Simulation summary

According to r2SCAN+rVV10, BaSr2Al2P4 (C2/m) has a 44 component of the elastic stiffness tensor in Voigt notation of 24.5 GPa, a 55 component of the elastic stiffness tensor in Voigt notation of 25.7 GPa, a 66 component of the elastic stiffness tensor in Voigt notation of 31.4 GPa, a 15 component of the elastic stiffness tensor in Voigt notation of -1.8 GPa, a 25 component of the elastic stiffness tensor in Voigt notation of -3.6 GPa and a 35 component of the elastic stiffness tensor in Voigt notation of 11.3 GPa.

At the r²SCAN level, K3Rh(C2O4)2Cl2·4H2O (C2/m) shows a 11 component of the elastic stiffness tensor in Voigt notation of 30.7 GPa, a 12 component of the elastic stiffness tensor in Voigt notation of 20.9 GPa, a 13 component of the elastic stiffness tensor in Voigt notation of 17.5 GPa, a 22 component of the elastic stiffness tensor in Voigt notation of 45.3 GPa, a 23 component of the elastic stiffness tensor in Voigt notation of 13.9 GPa and a 33 component of the elastic stiffness tensor in Voigt notation of 40.3 GPa.